formula; symmetry; theory; largest sphere-integrated spin magnetic moment [μB]
Ca2Rh3; Immm; r2SCAN; 0.55